Calculated properties

According to ωB97X-D3(BJ), gaseous LuF2⁺ (singlet, cation of: lutetium difluoride) has a Lu-F distance (center to ligand) of 1.885 Å and a F-Lu-F angle of 112 degrees.

At the B2GP-PLYP-D3(BJ)//ωB97X-D3(BJ) level, the gas-phase dissociative ionization e⁻ + RhH(PF3)3 → RhH(PF3)2 + PF3⁺ + 2 e⁻ (remark: not checked against measurements) shows a thermochemical threshold energy at 0 K of 13.13 eV.

At the PBEsol + Landauer transport level, S solute at the fcc Ir Σ3 (112)[11̄0] STGB (substituting for Ir, 1.38 solute atoms per nm²) (remark: the same calculation in r2SCAN missed its lab check on pure metals' clean boundaries; may not be converged) shows a specific resistance added to the clean boundary's of 0.041 fΩ m², a specific resistance of 0.604 fΩ m², a mean electron reflection probability of 54.8 % and a Landauer conductance per area of 0.9084 ×10¹⁵ S/m².

According to r²SCAN+rVV10//rev-vdW-DF2, the reaction CH2CHCH* → CHCHCH* + H* on Al/Ir-terminated IrAl(110) (remark: not checked against measurements) has a reaction energy (each species adsorbed separately) of -0.50 eV.